First-principles data

According to r²SCAN, YMg4Zn2 (Cmmm) has an avg. Bader vol. (Y) of 18.5 Å3, an avg. Bader vol. (Mg) of 13.2 Å3 and an avg. Bader vol. (Zn) of 36.4 Å3.
According to r²SCAN, ordered TiSb0.5P0.5 (R3m, No. 160) has an avg. Bader vol. (Ti) of 10.8 Å3, an avg. Bader vol. (Sb) of 28.6 Å3 and an avg. Bader vol. (P) of 22.1 Å3.
At the r²SCAN+rVV10 level, AuAg2SiSe4 (I-42m, No. 121) shows an avg. Bader vol. (Ag) of 22.5 Å3, an avg. Bader vol. (Au) of 26.5 Å3, an avg. Bader vol. (Si) of 8.9 Å3 and an avg. Bader vol. (Se) of 28.7 Å3.
At the r²SCAN level, Al4RhFeY2 (Amm2, No. 38) shows an avg. Bader vol. (Y) of 16.1 Å3, an avg. Bader vol. (Fe) of 26.3 Å3, an avg. Bader vol. (Rh) of 32.6 Å3 and an avg. Bader vol. (Al) of 14.5 Å3.
At the r²SCAN level, ZnRh3Mg4 (I4/mmm, No. 139) shows an avg. Bader vol. (Mg) of 5.3 Å3, an avg. Bader vol. (Rh) of 26.3 Å3 and an avg. Bader vol. (Zn) of 20.8 Å3.
At the r²SCAN+rVV10 level, VK6P4 (P63mc, No. 186) shows an avg. Bader vol. (K) of 23.4 Å3, an avg. Bader vol. (V) of 11.4 Å3 and an avg. Bader vol. (P) of 44.0 Å3.
At the r²SCAN level, BiAg3Mg4 (R-3m, No. 166) shows an avg. Bader vol. (Mg) of 6.8 Å3, an avg. Bader vol. (Ag) of 30.3 Å3 and an avg. Bader vol. (Bi) of 46.5 Å3.
At the r²SCAN level, Sc8C3N (R-3m, No. 166) shows an avg. Bader vol. (Sc) of 13.5 Å3, an avg. Bader vol. (C) of 18.6 Å3 and an avg. Bader vol. (N) of 15.7 Å3.
At the r²SCAN+U level, vanadium dioxide (Cc, No. 9) shows an avg. Bader vol. (V) of 7.1 Å3 and an avg. Bader vol. (O) of 13.5 Å3.
At the r²SCAN level, Pd6Sr2SiSb (C2/m, No. 12) shows an avg. Bader vol. (Sr) of 19.8 Å3, an avg. Bader vol. (Pd) of 22.9 Å3, an avg. Bader vol. (Si) of 12.9 Å3 and an avg. Bader vol. (Sb) of 26.0 Å3.
According to r²SCAN+U+rVV10, VK3Cl7 (Cm, No. 8) has an avg. Bader vol. (K) of 21.8 Å3, an avg. Bader vol. (V) of 8.3 Å3 and an avg. Bader vol. (Cl) of 31.2 Å3.
At the r²SCAN level, Sn2Ir2VNb (Pm, No. 6) shows an avg. Bader vol. (Nb) of 14.8 Å3, an avg. Bader vol. (V) of 11.5 Å3, an avg. Bader vol. (Ir) of 24.8 Å3 and an avg. Bader vol. (Sn) of 19.6 Å3.
At the r²SCAN level, Sn7Ir3 (Im-3m, No. 229) shows an avg. Bader vol. (Ir) of 22.5 Å3 and an avg. Bader vol. (Sn) of 20.3 Å3.
At the r²SCAN level, BiRhO3 (Pnma) shows an avg. Bader vol. (Bi) of 15.9 Å3, an avg. Bader vol. (Rh) of 11.9 Å3 and an avg. Bader vol. (O) of 11.0 Å3.
At the r²SCAN+U level, Pd2NiF8 (C2/m, No. 12) shows an avg. Bader vol. (Ni) of 8.6 Å3, an avg. Bader vol. (Pd) of 12.5 Å3 and an avg. Bader vol. (F) of 12.6 Å3.
According to r²SCAN+U+rVV10, Fe2AgRbBr8 (P-3, No. 147) has an avg. Bader vol. (Rb) of 31.1 Å3, an avg. Bader vol. (Ag) of 19.3 Å3, an avg. Bader vol. (Fe) of 12.5 Å3 and an avg. Bader vol. (Br) of 36.9 Å3.
According to r²SCAN, Mn5SiB2 (I4/mcm, No. 140) has an avg. Bader vol. (Mn) of 10.1 Å3, an avg. Bader vol. (Si) of 13.8 Å3 and an avg. Bader vol. (B) of 8.5 Å3.
According to r²SCAN, SnPdRh2 (P4/mmm, No. 123) has an avg. Bader vol. (Rh) of 15.8 Å3, an avg. Bader vol. (Pd) of 15.3 Å3 and an avg. Bader vol. (Sn) of 14.5 Å3.
At the r²SCAN level, ScAlB4 (Cmmm) shows an avg. Bader vol. (Sc) of 9.7 Å3, an avg. Bader vol. (Al) of 4.2 Å3 and an avg. Bader vol. (B) of 10.5 Å3.
According to r²SCAN, Sn3PtRh2La3 (P-62m, No. 189) has an avg. Bader vol. (La) of 21.6 Å3, an avg. Bader vol. (Rh) of 24.6 Å3, an avg. Bader vol. (Pt) of 24.5 Å3 and an avg. Bader vol. (Sn) of 23.6 Å3.
At the r²SCAN+rVV10 level, Ga2MgI8 (C2/m, No. 12) shows an avg. Bader vol. (Mg) of 6.6 Å3, an avg. Bader vol. (Ga) of 15.3 Å3 and an avg. Bader vol. (I) of 48.9 Å3.
At the r²SCAN level, Zn2PtMgLa (Imm2, No. 44) shows an avg. Bader vol. (La) of 22.4 Å3, an avg. Bader vol. (Mg) of 6.8 Å3, an avg. Bader vol. (Pt) of 29.5 Å3 and an avg. Bader vol. (Zn) of 21.9 Å3.
At the r²SCAN level, Zn3CaO4 (Amm2, No. 38) shows an avg. Bader vol. (Ca) of 11.0 Å3, an avg. Bader vol. (Zn) of 11.1 Å3 and an avg. Bader vol. (O) of 13.9 Å3.
According to r²SCAN+rVV10, Ba2GeSb2 (P21/c) has an avg. Bader vol. (Ba) of 29.8 Å3, an avg. Bader vol. (Ge) of 26.4 Å3 and an avg. Bader vol. (Sb) of 47.7 Å3.